Computed values

A sheet of TaS2 (+1% biaxial strain in its plane) was studied in PW91, where its calculated band gap equals 0.0 eV.